DFT results

Formula; Symmetry; Method; Computed band gap [eV]
SnCdZn6Se8; P-42m; hybrid DFT (HSE06); 0.66
AlSe; R-3m; HSE06+D3; 2.03